Ba3CuZn3 [Imm2]; r2SCAN; net moment 0.00 μB/atom